Calculated properties

Compound, Symmetry, Theory, Polycrystalline longitudinal elastic wave velocity v_l [km s⁻¹], S-wave velocity of the polycrystalline material [km s⁻¹], Debye temperature derived from elastic moduli [K]
gallium aluminum arsenide (GaAl₂As₃), I4̄m2, PBE, 5.416, 3.159, 361.3
half-Heusler YPdBi, -, PBE, 3.804, 2.043, 231.1